| crystal | system | method | gauche defect count of the molecular tails [per cell] | average number of bonds anchoring the adsorbate to the surface [per molecule] | avg. bond length, adsorbate O to substrate Cu [Å] |
|---|---|---|---|---|---|
| adsorbate-free Cu(100) surface | ordered monolayer of the phosphonic acid C4H11O3P (R-PO(OH)2 → RPO3H* + ½ H2, R = butyl), 4.51 molecules per nm², 2 per cell | rev-vdW-DF2 | 0 | 3 | 2.12 |